In the lab, CoPd (phase not stated) shows an ordered moment of 2 μB (for Co, neutron diffraction). CoPd (Pm-3m) was studied in r²SCAN, where its density of states within about 0.2 eV of the Fermi level equals 0.763 states/eV per atom, its mean Fermi velocity equals 4.241 10⁵ m/s, its spin polarisation near the Fermi level equals -79.24 % and its largest spin moment on one atom equals 2.166 μB.